transition-state theory on HSE06-D3(BJ)//r2SCAN+rVV10 predicts that the reaction C6H11O* + H2O → C6H12O + OH* at a full inhibitor layer of 3-hexyne (bound by hexyne + H* → C6H11*; 2.5 per nm²) on amorphous HfO2 with 6.7 OH per nm² (1.19 nm² cell, gas at 10 Pa) (remark: r2SCAN+rVV10 missed its lab check on layers' densities and losses; one patch of a glass that a learned potential made) has a Arrhenius activation energy of the reaction from the adsorbed state (250 °C) of 0.82 eV, a log10 of the rate constant of the reaction from the adsorbed state in s⁻¹ (250 °C) of 4.9, a log10 of the reverse rate constant in s⁻¹ (250 °C) of 12.9, a Arrhenius activation energy of desorption of the gaseous product (250 °C) of 0.56 eV, a log10 of the rate constant of desorption of the gaseous product in s⁻¹ (250 °C) of 12.9 and a log10 of the reaction probability per collision (250 °C) of -4.5.
transition-state theory on optB88-vdW//r2SCAN+rVV10 gives the reaction O-H* + MoO2Cl2 → O-MoO2Cl* + HCl at a full inhibitor layer of CF3COOH (bound by CF3COOH + OH* → C2O2F3* + H2O; 3.4 per nm²), less one molecule per cell, on amorphous SiO2 surface with an OH density of 4.1 nm⁻² (1.45 nm² cell, gas at 10 Pa) (remark: not checked against measurements; one patch of a glass that a learned potential made; the slab has a lower form; with estimated vibrations) a Arrhenius activation energy of the reaction from the adsorbed state (400 °C) of 0.96 eV, a log10 of the rate constant of the reaction from the adsorbed state in s⁻¹ (400 °C) of 4.3, a log10 of the reverse rate constant in s⁻¹ (400 °C) of 8.5 and a log10 of the reaction probability per collision (400 °C) of -7.3.
transition-state theory on HSE06-D3(BJ)//r2SCAN+rVV10 gives the reaction Mo(cht)(CO)3 → Mo(cht)(CO)2* + CO (Mo(cht)(CO)3 = tricarbonyl(cycloheptatriene)molybdenum) at a full inhibitor layer of (dimethylamino)trimethylsilane (bound by SiMe3(NMe2) + H* → SiC3H9* + C2H7N; 2.7 per nm²), less one molecule per cell, on amorphous Al2O3 surface with an OH density of 7.2 nm⁻² (1.11 nm² cell, gas at 10 Pa) (remark: not checked against measurements; an unconfirmed saddle; one patch of a glass that a learned potential made; the slab has a lower form; with estimated vibrations) a Arrhenius activation energy of the reaction from the adsorbed state (250 °C) of 1.76 eV, a log10 of the rate constant of the reaction from the adsorbed state in s⁻¹ (250 °C) of -3.9, a log10 of the reverse rate constant in s⁻¹ (250 °C) of 2.9 and a log10 of the reaction probability per collision (250 °C) of -14.2.
transition-state theory on rev-vdW-DF2//r2SCAN+rVV10 predicts that the reaction [Cl]* + Hf(NMe2)4 → NMe2* + [Cl]Hf(NMe2)3 (Hf(NMe2)4 = tetrakis(dimethylamido)hafnium) at a full inhibitor layer of trichloro(propyl)silane (bound by Si(nPr)Cl3 → SiC3H7* + 3 Cl*; 1.3 per nm²) on bare W(110) surface (1.48 nm² cell, gas at 10 Pa) (remark: not checked against measurements; from a constrained structure, not a true saddle; with estimated vibrations) has a Arrhenius activation energy of the reaction from the adsorbed state (250 °C) of 0.61 eV, a log10 of the rate constant of the reaction from the adsorbed state in s⁻¹ (250 °C) of 7.2 and a log10 of the reaction probability per collision (250 °C) of -4.5.
transition-state theory on r2SCAN+rVV10 gives the reaction [C4H9S]* + HfCpCl3 → Cl* + [C4H9S]Hf(C5H5)Cl2 (HfCpCl3 = trichloro(cyclopentadienyl)hafnium) at a full inhibitor layer of butanethiol (bound by BuSH → C4H9S* + ½ H2; 5.7 per nm²) on bare Ru(0001) surface (1.57 nm² cell, gas at 10 Pa) (remark: not checked against measurements; from a constrained structure, not a true saddle; with estimated vibrations) a Arrhenius activation energy of the reaction from the adsorbed state (250 °C) of 4.24 eV, a log10 of the prefactor of the reaction from the adsorbed state in s⁻¹ (250 °C) of 12.0, a log10 of the rate constant of the reaction from the adsorbed state in s⁻¹ (250 °C) of -28.8 and a log10 of the reaction probability per collision (250 °C) of -43.3.
transition-state theory on r2SCAN+rVV10 gives the reaction N-H* + Ru(dmpd)2 → N-Ru(dmpd)* + Hdmpd (Ru(dmpd)2 = bis(2,4-dimethylpentadienyl)ruthenium) at a full inhibitor layer of acetylacetone (enol) (bound by Hacac + NH2* → C5H7O2* + NH3; 3.4 per nm²), less one molecule per cell, on a-Si3N4 surface bearing 4.3 NH2 groups and 4.3 NH groups per nm² (1.16 nm² cell, gas at 10 Pa) (remark: not checked against measurements; a higher saddle may lie on the way; its edge-sharing tetrahedra may be unusually reactive; one patch of a glass that a learned potential made; the slab has a lower form; with estimated vibrations) a Arrhenius activation energy of the reaction from the adsorbed state (250 °C) of 2.58 eV, a log10 of the prefactor of the reaction from the adsorbed state in s⁻¹ (250 °C) of 12.9, a log10 of the rate constant of the reaction from the adsorbed state in s⁻¹ (250 °C) of -12.0 and a log10 of the reaction probability per collision (250 °C) of -24.2.